First-principles data

When SrRhIrP2 (P3221) is calculated with r2SCAN, the principal EFG component Vzz at the Ir site is 15.2 ×10²¹ V/m², the EFG asymmetry (Ir) is 0.51, the Ir NQCC (absolute value) is 300 MHz and the highest nuclear quadrupole resonance frequency of iridium is 157 MHz.
We ran r2SCAN on orthorhombic SrLaAu₂Ge₂ (No. 44) and found that its principal EFG component Vzz at the Au site is 41.9 ×10²¹ V/m², its EFG asymmetry (Au) is 0.02, its Au NQCC (absolute value) is 554 MHz and its highest nuclear quadrupole resonance frequency of gold is 277 MHz.
We ran r2SCAN on trigonal Sc₃Ir₂ (No. 164) and found that its principal EFG component Vzz at the Ir site is -9.58 ×10²¹ V/m², its EFG asymmetry (Ir) is 0.00, its Ir NQCC (absolute value) is 189 MHz and its highest nuclear quadrupole resonance frequency of iridium is 94.5 MHz.
When monoclinic Cs₂K₂IrO₄ (No. 12) is calculated with r2SCAN, the principal EFG component Vzz at the Ir site is 53.7 ×10²¹ V/m², the EFG asymmetry (Ir) is 0.01, the Ir NQCC (absolute value) is 1060 MHz and the highest nuclear quadrupole resonance frequency of iridium is 530 MHz.
When orthorhombic CaIrAl₂ (No. 62) is calculated with r2SCAN, the principal EFG component Vzz at the Ir site is 16.7 ×10²¹ V/m² and the EFG asymmetry (Ir) is 0.42.
When pyrite-type OsO₂ is calculated with r2SCAN, the principal EFG component Vzz at the Os site is -9.29 ×10²¹ V/m², the EFG asymmetry (Os) is 0.00, the Os NQCC (absolute value) is 193 MHz and the highest nuclear quadrupole resonance frequency of osmium is 96.6 MHz.
We ran r2SCAN+rVV10 on orthorhombic SrYAuTeSe₂ (No. 63) and found that its principal EFG component Vzz at the Au site is 9.15 ×10²¹ V/m², its EFG asymmetry (Au) is 0.42, its Au NQCC (absolute value) is 121 MHz and its highest nuclear quadrupole resonance frequency of gold is 62.2 MHz.
We ran r2SCAN on tetragonal Ca₅PtGe₂ (No. 140) and found that its principal EFG component Vzz at the Pt site is -1.87 ×10²¹ V/m² and its EFG asymmetry (Pt) is 0.00.
When monoclinic CuAuSe₂S₂ (No. 11) is calculated with r2SCAN, the principal EFG component Vzz at the Au site is 22.7 ×10²¹ V/m² and the EFG asymmetry (Au) is 0.16.
When monoclinic Au₂Zn₈In (No. 12) is calculated with r2SCAN, the principal EFG component Vzz at the Au site is -17.1 ×10²¹ V/m², the EFG asymmetry (Au) is 0.84, the Au NQCC (absolute value) is 226 MHz and the highest nuclear quadrupole resonance frequency of gold is 126 MHz.
We ran r2SCAN on orthorhombic SrPtSn₄ (No. 63) and found that its principal EFG component Vzz at the Pt site is 5.21 ×10²¹ V/m² and its EFG asymmetry (Pt) is 0.21.
We ran r2SCAN+rVV10 on rhombohedral Ba₂Ni₂Ge (No. 166) and found that its principal EFG component Vzz at the Ge site is 10.2 ×10²¹ V/m², its Ge NQCC (absolute value) is 48.4 MHz and its highest nuclear quadrupole resonance frequency of germanium is 8.07 MHz.
We ran r2SCAN on orthorhombic CaAu₂Zn₅ (No. 71) and found that its principal EFG component Vzz at the Au site is 16.7 ×10²¹ V/m² and its EFG asymmetry (Au) is 0.82.
We ran r2SCAN on orthorhombic HfZr₂NiIr₂Ga₃ (No. 38) and found that its principal EFG component Vzz at the Ir site is 43.1 ×10²¹ V/m², its EFG asymmetry (Ir) is 0.04, its Ir NQCC (absolute value) is 850 MHz and its highest nuclear quadrupole resonance frequency of iridium is 425 MHz.
When tetragonal Fe₃IrPt₂ (No. 123) is calculated with r2SCAN, the principal EFG component Vzz at the Ir site is 3.86 ×10²¹ V/m², the EFG asymmetry (Ir) is 0.00, the Ir NQCC (absolute value) is 76.2 MHz, the highest nuclear quadrupole resonance frequency of iridium is 38.1 MHz, the principal EFG component Vzz at the Pt site is 5.19 ×10²¹ V/m² and the EFG asymmetry (Pt) is 0.00.
We ran r2SCAN on orthorhombic Fe₃Pd₂Pt (No. 65) and found that its principal EFG component Vzz at the Pt site is 4.24 ×10²¹ V/m² and its EFG asymmetry (Pt) is 0.24.
When Ba2PbOsO6 (P-1) is calculated with r2SCAN, the principal EFG component Vzz at the Os site is -12.5 ×10²¹ V/m², the EFG asymmetry (Os) is 0.43, the Os NQCC (absolute value) is 259 MHz and the highest nuclear quadrupole resonance frequency of osmium is 134 MHz.
We ran r2SCAN on Y2FeIrGa4 (Amm2) and found that its principal EFG component Vzz at the Ir site is 13.6 ×10²¹ V/m², its EFG asymmetry (Ir) is 0.63, its Ir NQCC (absolute value) is 269 MHz and its highest nuclear quadrupole resonance frequency of iridium is 143 MHz.
We ran r2SCAN on rhombohedral SrMgAu₂ (No. 166) and found that its principal EFG component Vzz at the Au site is 18.3 ×10²¹ V/m², its EFG asymmetry (Au) is 0.00, its Au NQCC (absolute value) is 241 MHz and its highest nuclear quadrupole resonance frequency of gold is 121 MHz.
We ran r2SCAN on monoclinic Ba₅RhIn (No. 15) and found that its principal EFG component Vzz at the Rh site is -3.22 ×10²¹ V/m², its EFG asymmetry (Rh) is 0.99, its principal EFG component Vzz at the In site is 3.09 ×10²¹ V/m², its EFG asymmetry (In) is 0.45, its In NQCC (absolute value) is 57.7 MHz and its highest nuclear quadrupole resonance frequency of indium is 9.46 MHz.
We ran r2SCAN on tetragonal Rh₂PtSb (No. 123) and found that its principal EFG component Vzz at the Pt site is -20.8 ×10²¹ V/m² and its EFG asymmetry (Pt) is 0.00.
We ran r2SCAN on Sc3PtGaAl2Ge2 (Amm2) and found that its principal EFG component Vzz at the Pt site is 4.74 ×10²¹ V/m² and its EFG asymmetry (Pt) is 0.30.
We ran r2SCAN on Ca2Au6In (P-3m1) and found that its principal EFG component Vzz at the Au site is -8.96 ×10²¹ V/m² and its EFG asymmetry (Au) is 0.06.
We ran r2SCAN on orthorhombic GdOsB₄ (No. 55) and found that its principal EFG component Vzz at the Os site is 7.46 ×10²¹ V/m² and its EFG asymmetry (Os) is 0.41.
We ran r2SCAN on rhombohedral Y₂Ru₃Pt (No. 166) and found that its principal EFG component Vzz at the Pt site is -25.0 ×10²¹ V/m² and its EFG asymmetry (Pt) is 0.00.
We ran r2SCAN on tetragonal CuAgAu₂ (No. 139) and found that its principal EFG component Vzz at the Au site is 6.61 ×10²¹ V/m², its EFG asymmetry (Au) is 0.00, its Au NQCC (absolute value) is 87.5 MHz and its highest nuclear quadrupole resonance frequency of gold is 43.7 MHz.
We ran r2SCAN+rVV10 on Ni2IrTe6 (P-31m) and found that its principal EFG component Vzz at the Ir site is 8.75 ×10²¹ V/m² and its EFG asymmetry (Ir) is 0.00.
We ran r2SCAN on tetragonal Pd₉PtSb₂ (No. 123) and found that its principal EFG component Vzz at the Pt site is -8.97 ×10²¹ V/m² and its EFG asymmetry (Pt) is 0.00.
We ran r2SCAN on hexagonal Hg₂Tl₆Sb (No. 189) and found that its principal EFG component Vzz at the Hg site is 7.26 ×10²¹ V/m², its EFG asymmetry (Hg) is 0.00, its Hg NQCC (absolute value) is 68.0 MHz and its highest nuclear quadrupole resonance frequency of mercury is 34.0 MHz.
When Ni3Rh3Ir2 (C2/m) is calculated with r2SCAN, the principal EFG component Vzz at the Ir site is -5.32 ×10²¹ V/m², the EFG asymmetry (Ir) is 0.99, the Ir NQCC (absolute value) is 105 MHz and the highest nuclear quadrupole resonance frequency of iridium is 60.4 MHz.
When tetragonal BaRhB (No. 129) is calculated with r2SCAN+rVV10, the principal EFG component Vzz at the Ba site is -15.9 ×10²¹ V/m², the EFG asymmetry (Ba) is 0.00, the Ba NQCC (absolute value) is 90.9 MHz and the highest nuclear quadrupole resonance frequency of barium is 45.4 MHz.
When rhombohedral Eu₂Au₆Al₃ (No. 167) is calculated with r2SCAN, the principal EFG component Vzz at the Au site is 19.8 ×10²¹ V/m² and the EFG asymmetry (Au) is 0.66.